Relaxed structures from a DFT study of Re on Si's site at the 30° Shockley partial in Si (Fd-3m)

They can include metastable forms and reference structures, such as a clean host or a free molecule. Learned potentials proposed many of the starting structures, and made any amorphous part.

The defect in the perfect supercell (ReSi575, charge -1), relaxed in r2SCAN:
576
Lattice="20.0042 -18.8602 0 20.0042 18.8602 0 0 0 15.3993" pbc="T T T"
Si 20.008 -16.499 0.002
Si 22.23 -15.714 0
Si 15.561 -13.358 0.001
Si 17.784 -12.571 -0.001
Si 11.112 -10.216 0.002
Si 13.335 -9.43 0
Si 13.334 -7.072 0
Si 8.885 -6.289 0.003
Si 8.889 -3.931 0.003
Si 35.573 -3.928 0.007
Si 4.444 -3.145 0.007
Si 11.113 -3.145 0
Si 4.446 -0.786 0.003
Si 11.114 -0.788 -0.001
Si 37.791 -0.782 0.008
Si 0.003 0.003 0.006
Si 6.669 0 0.001
Si 33.345 0.007 0.006
Si 20.002 2.363 0.001
Si 33.34 2.362 0.005
Si 22.226 3.146 -0.001
Si 35.565 3.145 0.003
Si 22.222 5.504 0.005
Si 28.895 5.496 0.002
Si 17.773 6.297 0.006
Si 24.446 6.287 0.003
Si 31.117 6.286 0.002
Si 24.444 8.645 0.007
Si 17.77 8.656 0.008
Si 19.996 9.434 0.013
Si 26.668 9.427 0.004
Si 19.997 11.791 0.022
Si 26.666 11.785 0.006
Si 22.221 12.573 0.015
Si 22.226 14.931 0.011
Si 17.786 15.721 0.015
Si 15.591 12.571 0.058
Si 32.28 -6.301 1.809
Si 18.895 -15.715 1.927
Si 18.896 -13.357 1.924
Si 25.567 -13.357 1.919
Si 14.447 -12.573 1.926
Si 21.119 -12.571 1.922
Si 14.449 -10.216 1.925
Si 21.126 -10.213 1.917
Si 27.801 -10.215 1.908
Si 16.672 -9.429 1.922
Si 23.352 -9.429 1.911
Si 9.996 -7.074 1.93
Si 16.672 -7.071 1.919
Si 23.364 -7.071 1.901
Si 30.055 -7.079 1.902
Si 12.221 -6.287 1.926
Si 18.895 -6.283 1.914
Si 25.598 -6.291 1.886
Si 5.555 -3.931 1.932
Si 12.225 -3.93 1.925
Si 18.898 -3.925 1.919
Si 25.585 -3.933 1.901
Si 32.247 -3.948 1.891
Si 7.778 -3.145 1.928
Si 14.449 -3.142 1.923
Si 21.123 -3.14 1.915
Si 27.812 -3.149 1.899
Si 34.463 -3.146 1.93
Si 1.113 -0.785 1.931
Si 7.78 -0.787 1.926
Si 14.449 -0.785 1.923
Si 21.119 -0.781 1.921
Si 27.798 -0.792 1.91
Si 34.456 -0.788 1.929
Si 3.336 0.001 1.929
Si 10.003 0 1.924
Si 16.67 0.007 1.922
Si 23.343 0.001 1.917
Si 30.032 -0.038 1.892
Si 36.677 0.001 1.931
Si 30.017 2.33 1.91
Si 3.337 2.359 1.925
Si 10.005 2.358 1.922
Si 16.666 2.367 1.923
Si 23.338 2.36 1.924
Si 36.676 2.359 1.928
Si 5.56 3.145 1.923
Si 12.227 3.145 1.923
Si 25.563 3.142 1.922
Si 32.23 3.144 1.928
Si 18.89 3.15 1.927
Si 12.229 5.502 1.919
Si 18.885 5.508 1.931
Si 25.558 5.5 1.928
Si 32.228 5.501 1.927
Si 7.786 6.288 1.916
Si 14.449 6.295 1.925
Si 21.11 6.291 1.931
Si 27.782 6.282 1.927
Si 21.109 8.649 1.937
Si 27.78 8.641 1.931
Si 14.451 8.653 1.927
Si 10.023 9.424 1.899
Si 16.674 9.435 1.945
Si 23.333 9.43 1.934
Si 30.003 9.429 1.928
Si 23.331 11.788 1.941
Si 25.555 12.571 1.934
Si 18.895 14.933 1.94
Si 21.116 15.718 1.937
Si 16.68 11.792 1.982
Si 18.898 12.575 1.956
Si 22.228 -15.716 3.85
Si 22.23 -13.358 3.846
Si 17.782 -12.573 3.848
Si 24.454 -12.573 3.843
Si 17.786 -10.215 3.846
Si 24.46 -10.215 3.838
Si 13.336 -9.431 3.85
Si 20.01 -9.428 3.842
Si 26.685 -9.432 3.834
Si 13.337 -7.073 3.849
Si 20.01 -7.07 3.834
Si 26.692 -7.075 3.821
Si 15.561 -6.286 3.846
Si 22.235 -6.286 3.824
Si 28.92 -6.29 3.819
Si 15.563 -3.928 3.846
Si 22.239 -3.928 3.836
Si 28.911 -3.934 3.831
Si 31.136 -3.163 3.825
Si 17.785 -3.138 3.845
Si 24.466 -3.147 3.83
Si 11.114 -0.786 3.849
Si 17.782 -0.778 3.848
Si 24.459 -0.788 3.838
Si 31.127 -0.804 3.836
Si 13.337 0.001 3.848
Si 20.006 0.006 3.847
Si 26.683 -0.005 3.837
Si 6.67 2.357 3.848
Si 13.337 2.358 3.848
Si 26.677 2.353 3.845
Si 8.893 3.144 3.846
Si 28.904 3.124 3.839
Si 8.895 5.501 3.843
Si 28.898 5.487 3.847
Si 11.117 6.288 3.843
Si 11.121 8.645 3.836
Si 13.342 9.435 3.85
Si 13.332 11.791 3.811
Si 20.005 -16.503 3.852
Si 15.559 -13.36 3.85
Si 11.112 -10.217 3.852
Si 8.882 -6.288 3.857
Si 8.889 -3.931 3.853
Si 35.562 -3.93 3.865
Si 4.443 -3.145 3.857
Si 11.113 -3.144 3.85
Si 4.446 -0.787 3.854
Si 37.785 -0.787 3.858
Si -0.001 -0.001 3.856
Si 6.668 -0.001 3.851
Si 33.346 -0.005 3.853
Si 20 2.366 3.854
Si 33.342 2.353 3.851
Si 22.225 3.147 3.851
Si 35.564 3.143 3.853
Si 15.558 3.151 3.852
Si 15.555 5.509 3.854
Si 22.218 5.506 3.858
Si 17.778 6.293 3.862
Si 24.444 6.288 3.855
Si 31.117 6.285 3.852
Si 24.441 8.646 3.861
Si 17.778 8.65 3.871
Si 20 9.433 3.866
Si 26.666 9.428 3.857
Si 19.998 11.791 3.884
Si 26.66 11.786 3.863
Si 15.554 12.572 3.896
Si 22.22 12.573 3.871
Si 22.224 14.931 3.863
Si 17.78 15.715 3.864
Si 25.551 -6.288 5.734
Si 18.892 -15.718 5.776
Si 18.893 -13.36 5.773
Si 25.563 -13.36 5.769
Si 14.448 -12.574 5.775
Si 21.116 -12.574 5.77
Si 14.449 -10.216 5.774
Si 21.121 -10.216 5.768
Si 27.792 -10.217 5.764
Si 10 -9.431 5.777
Si 16.673 -9.429 5.771
Si 23.345 -9.431 5.763
Si 10 -7.074 5.778
Si 16.675 -7.071 5.769
Si 23.333 -7.073 5.75
Si 30.013 -7.077 5.751
Si 12.224 -6.287 5.774
Si 18.9 -6.284 5.764
Si 32.236 -6.299 5.78
Si 5.552 -3.932 5.783
Si 12.227 -3.93 5.774
Si 18.9 -3.926 5.767
Si 25.571 -3.931 5.758
Si 32.232 -3.944 5.764
Si 7.776 -3.146 5.778
Si 14.45 -3.143 5.772
Si 21.125 -3.142 5.764
Si 27.797 -3.149 5.759
Si 34.452 -3.15 5.791
Si 1.108 -0.788 5.782
Si 7.779 -0.788 5.776
Si 14.45 -0.785 5.772
Si 21.12 -0.783 5.769
Si 27.791 -0.791 5.764
Si 34.451 -0.792 5.782
Si 3.331 -0.002 5.778
Si 10.002 0 5.774
Si 16.67 0.009 5.775
Si 23.345 -0.002 5.766
Si 30.018 -0.018 5.767
Si 36.673 -0.003 5.782
Si 30.012 2.343 5.77
Si 3.334 2.356 5.775
Si 10.003 2.358 5.772
Si 16.665 2.37 5.781
Si 23.34 2.357 5.772
Si 36.674 2.355 5.778
Si 5.556 3.142 5.772
Si 12.226 3.145 5.772
Si 25.564 3.141 5.771
Si 32.231 3.139 5.776
Si 18.888 3.155 5.782
Si 12.225 5.503 5.771
Si 18.879 5.516 5.795
Si 25.559 5.499 5.777
Si 32.229 5.497 5.776
Si 7.781 6.285 5.767
Si 14.444 6.298 5.78
Si 21.106 6.294 5.787
Si 27.784 6.279 5.772
Si 27.782 8.639 5.777
Si 14.443 8.657 5.785
Si 21.1 8.653 5.798
Si 10.01 9.427 5.763
Si 16.664 9.438 5.797
Si 23.326 9.431 5.789
Si 16.645 11.793 5.839
Si 23.31 11.789 5.806
Si 18.87 12.572 5.808
Si 25.541 12.57 5.792
Si 18.883 14.93 5.794
Si 21.108 15.714 5.787
Si 28.838 -6.295 7.638
Si 20.002 -16.506 7.702
Si 22.224 -15.72 7.699
Si 15.559 -13.361 7.7
Si 22.225 -13.362 7.695
Si 17.782 -12.573 7.699
Si 24.446 -12.577 7.692
Si 11.113 -10.217 7.701
Si 17.785 -10.215 7.696
Si 24.454 -10.22 7.69
Si 13.337 -9.43 7.699
Si 20.009 -9.429 7.693
Si 26.677 -9.436 7.689
Si 13.338 -7.072 7.698
Si 20.009 -7.07 7.69
Si 26.634 -7.081 7.662
Si 8.887 -6.289 7.703
Si 15.563 -6.286 7.695
Si 22.233 -6.286 7.685
Si 8.89 -3.931 7.702
Si 15.563 -3.928 7.696
Si 22.236 -3.928 7.69
Si 28.904 -3.936 7.687
Si 35.548 -3.937 7.728
Si 31.138 -3.177 7.704
Si 4.437 -3.149 7.707
Si 11.114 -3.145 7.699
Si 17.787 -3.141 7.694
Si 24.461 -3.145 7.688
Si 4.441 -0.79 7.703
Si 11.115 -0.788 7.697
Si 17.784 -0.782 7.697
Si 24.457 -0.787 7.691
Si 31.124 -0.813 7.696
Si 37.781 -0.791 7.709
Si 6.665 -0.003 7.7
Si 13.338 0 7.697
Si 20.008 0.003 7.696
Si 26.68 -0.003 7.69
Si 33.341 -0.008 7.707
Si 6.668 2.355 7.697
Si 13.336 2.358 7.697
Si 20.003 2.362 7.702
Si 26.675 2.355 7.695
Si 33.34 2.351 7.702
Si 8.89 3.144 7.697
Si 22.227 3.145 7.699
Si 28.899 3.137 7.695
Si 35.563 3.141 7.703
Si 15.552 3.164 7.707
Si 8.892 5.503 7.693
Si 15.538 5.528 7.722
Si 22.222 5.503 7.706
Si 28.896 5.495 7.699
Si 11.114 6.29 7.694
Si 17.762 6.311 7.721
Si 24.447 6.286 7.703
Si 31.118 6.286 7.7
Si 11.138 8.649 7.684
Si 24.443 8.644 7.709
Si 17.748 8.674 7.743
Si 13.347 9.445 7.713
Si 19.977 9.44 7.724
Si 26.668 9.425 7.704
Si 26.668 11.784 7.707
Si 22.174 12.57 7.734
Si 22.216 14.927 7.713
Si 17.767 15.711 7.718
Si 19.999 18.856 7.706
Si 13.291 11.796 7.772
Si 19.927 11.796 7.766
Si 15.516 12.565 7.772
Si 29.993 -7.057 9.512
Si 18.893 -15.716 9.626
Si 18.894 -13.359 9.624
Si 25.56 -13.359 9.616
Si 14.448 -12.573 9.625
Si 21.117 -12.572 9.621
Si 14.45 -10.215 9.624
Si 21.121 -10.214 9.619
Si 27.794 -10.209 9.623
Si 10.001 -9.432 9.626
Si 16.673 -9.429 9.622
Si 23.345 -9.429 9.615
Si 10.001 -7.074 9.627
Si 16.675 -7.071 9.621
Si 23.342 -7.071 9.612
Si 12.225 -6.287 9.624
Si 18.898 -6.285 9.618
Si 25.564 -6.289 9.604
Si 32.235 -3.985 9.639
Si 5.553 -3.933 9.63
Si 12.226 -3.93 9.624
Si 18.898 -3.927 9.619
Si 25.575 -3.931 9.613
Si 7.777 -3.147 9.626
Si 14.45 -3.143 9.622
Si 21.122 -3.142 9.617
Si 27.8 -3.146 9.614
Si 1.104 -0.792 9.631
Si 7.778 -0.79 9.624
Si 14.449 -0.785 9.622
Si 21.12 -0.784 9.62
Si 27.792 -0.789 9.614
Si 34.452 -0.796 9.633
Si 3.328 -0.005 9.627
Si 10.001 -0.004 9.622
Si 16.671 0.006 9.621
Si 23.344 0 9.618
Si 30.017 -0.009 9.617
Si 36.671 -0.002 9.633
Si 30.011 2.349 9.62
Si 3.332 2.354 9.624
Si 10 2.353 9.62
Si 16.667 2.365 9.625
Si 23.34 2.358 9.623
Si 36.675 2.356 9.628
Si 5.554 3.141 9.622
Si 12.224 3.141 9.621
Si 25.564 3.141 9.622
Si 32.231 3.144 9.625
Si 18.89 3.152 9.627
Si 12.221 5.497 9.618
Si 18.883 5.511 9.635
Si 25.56 5.499 9.627
Si 32.23 5.501 9.625
Si 7.777 6.289 9.616
Si 14.423 6.336 9.648
Si 21.108 6.291 9.631
Si 27.784 6.282 9.625
Si 21.101 8.649 9.639
Si 27.782 8.64 9.628
Si 10.02 9.421 9.594
Si 23.327 9.43 9.634
Si 23.324 11.787 9.637
Si 25.551 12.569 9.63
Si 18.874 14.924 9.645
Si 21.101 15.708 9.636
Si 32.187 -6.337 9.745
Si 34.445 -3.154 9.658
Si 14.385 8.706 9.692
Si 16.612 9.466 9.669
Si 18.759 12.569 9.703
Si 16.468 11.821 9.804
Si 22.228 -15.715 11.549
Si 22.231 -13.357 11.546
Si 17.784 -12.57 11.549
Si 24.454 -12.572 11.544
Si 17.786 -10.213 11.547
Si 24.458 -10.214 11.541
Si 13.337 -9.43 11.549
Si 20.01 -9.427 11.544
Si 26.68 -9.43 11.538
Si 13.337 -7.073 11.549
Si 20.011 -7.07 11.544
Si 26.703 -7.077 11.513
Si 15.561 -6.286 11.546
Si 22.235 -6.285 11.539
Si 28.929 -6.272 11.5
Si 15.562 -3.928 11.546
Si 22.236 -3.927 11.541
Si 28.94 -3.926 11.527
Si 11.113 -3.144 11.549
Si 17.785 -3.14 11.544
Si 24.461 -3.144 11.537
Si 31.161 -3.146 11.544
Si 11.114 -0.787 11.548
Si 17.783 -0.782 11.546
Si 24.457 -0.787 11.542
Si 31.131 -0.793 11.542
Si 6.66 -0.013 11.549
Si 13.337 0.001 11.547
Si 20.006 0.004 11.546
Si 26.681 -0.003 11.541
Si 6.656 2.34 11.547
Si 13.336 2.358 11.547
Si 26.676 2.354 11.546
Si 8.875 3.116 11.546
Si 22.227 3.145 11.549
Si 28.9 3.136 11.546
Si 15.555 3.154 11.548
Si 8.855 5.464 11.541
Si 15.547 5.513 11.549
Si 11.069 6.222 11.538
Si 11.138 8.549 11.511
Si 20.006 -16.501 11.551
Si 15.561 -13.357 11.55
Si 11.113 -10.217 11.551
Re 31.292 -7.759 11.605
Si 8.886 -6.289 11.552
Si 8.89 -3.931 11.551
Si 35.566 -3.918 11.592
Si 4.438 -3.151 11.554
Si 4.438 -0.795 11.552
Si 37.785 -0.783 11.559
Si -0.002 0.002 11.555
Si 33.347 0.007 11.553
Si 20.002 2.363 11.55
Si 33.343 2.361 11.55
Si 35.566 3.147 11.552
Si 22.222 5.503 11.554
Si 28.896 5.495 11.55
Si 17.77 6.302 11.559
Si 24.446 6.286 11.552
Si 31.118 6.286 11.55
Si 24.444 8.644 11.556
Si 17.756 8.661 11.569
Si 19.984 9.434 11.563
Si 26.668 9.427 11.553
Si 13.237 9.539 11.592
Si 19.979 11.792 11.567
Si 26.666 11.785 11.555
Si 22.207 12.57 11.558
Si 22.219 14.927 11.558
Si 17.78 15.72 11.566
Si 15.259 12.613 11.802
Si 32.873 -6.423 12.886
Si 27.814 -10.22 13.443
Si 29.975 -7.098 13.44
Si 25.589 -6.288 13.439
Si 32.336 -4.073 13.366
Si 27.807 -3.152 13.446
Si 14.418 8.685 13.445
Si 18.899 -15.709 13.476
Si 18.899 -13.353 13.474
Si 25.562 -13.36 13.47
Si 14.448 -12.572 13.475
Si 21.121 -12.568 13.471
Si 14.449 -10.215 13.475
Si 21.124 -10.211 13.469
Si 10 -9.431 13.476
Si 16.673 -9.429 13.472
Si 23.349 -9.427 13.465
Si 9.999 -7.074 13.476
Si 16.673 -7.071 13.472
Si 23.359 -7.07 13.459
Si 12.223 -6.287 13.474
Si 18.897 -6.284 13.468
Si 5.554 -3.932 13.479
Si 12.226 -3.93 13.474
Si 18.898 -3.926 13.469
Si 25.581 -3.931 13.457
Si 7.777 -3.146 13.477
Si 14.449 -3.143 13.472
Si 21.122 -3.141 13.466
Si 34.469 -3.096 13.489
Si 1.112 -0.785 13.48
Si 7.779 -0.789 13.475
Si 14.449 -0.785 13.472
Si 21.119 -0.783 13.47
Si 27.796 -0.793 13.462
Si 34.462 -0.755 13.487
Si 3.333 -0.001 13.477
Si 10.002 -0.002 13.474
Si 16.67 0.006 13.471
Si 23.343 0 13.468
Si 30.02 -0.01 13.464
Si 36.684 0.014 13.482
Si 30.012 2.349 13.473
Si 3.335 2.357 13.475
Si 10.003 2.355 13.472
Si 16.666 2.365 13.473
Si 23.339 2.358 13.473
Si 36.682 2.367 13.478
Si 5.556 3.141 13.472
Si 12.226 3.146 13.471
Si 25.563 3.142 13.472
Si 32.231 3.144 13.476
Si 18.89 3.151 13.475
Si 12.225 5.504 13.467
Si 18.884 5.509 13.48
Si 25.559 5.5 13.477
Si 32.23 5.501 13.476
Si 7.779 6.282 13.467
Si 14.439 6.321 13.46
Si 21.109 6.291 13.48
Si 27.784 6.282 13.475
Si 21.105 8.649 13.484
Si 27.781 8.641 13.478
Si 10.048 9.41 13.453
Si 23.33 9.43 13.482
Si 16.649 9.455 13.493
Si 16.666 11.816 13.518
Si 23.325 11.787 13.484
Si 18.889 12.579 13.496
Si 25.551 12.57 13.48
Si 18.895 14.935 13.489
Si 21.116 15.718 13.485
Si 13.385 11.799 15.21
Si 31.195 -3.23 15.308
Si 22.232 -13.355 15.397
Si 24.454 -12.57 15.394
Si 17.786 -10.213 15.397
Si 24.469 -10.212 15.385
Si 20.01 -9.427 15.393
Si 26.702 -9.438 15.372
Si 20.014 -7.069 15.391
Si 26.719 -7.081 15.35
Si 15.558 -6.286 15.396
Si 22.241 -6.285 15.383
Si 28.957 -6.27 15.386
Si 15.561 -3.928 15.396
Si 22.238 -3.927 15.389
Si 28.939 -3.919 15.366
Si 17.784 -3.139 15.394
Si 24.464 -3.146 15.382
Si 17.782 -0.781 15.396
Si 24.458 -0.787 15.391
Si 31.148 -0.848 15.358
Si 13.337 0.001 15.397
Si 20.006 0.004 15.395
Si 26.682 -0.005 15.388
Si 6.671 2.358 15.397
Si 13.336 2.359 15.396
Si 26.676 2.353 15.396
Si 8.894 3.146 15.396
Si 28.9 3.137 15.396
Si 15.555 3.157 15.396
Si 8.899 5.505 15.391
Si 15.547 5.518 15.389
Si 11.123 6.294 15.393
Si 11.155 8.652 15.38
Si 13.369 9.45 15.394
